First-principles data

B2 RuSc by DFT (r2SCAN) -> phonon-limited resistivity at 300 K along the best direction in r2SCAN 6.64 μΩ cm, ratio of the highest to the lowest resistivity by direction in r2SCAN 1.00, phonon-limited resistivity at 77 K by Ziman's formula in r2SCAN 0.98 μΩ cm, rise of the phonon-limited resistivity with temperature at 300 K in r2SCAN 0.365 % per K, Drude lifetime of the electrons at 300 K 12.77 fs, plasma energy in r2SCAN 7.60 eV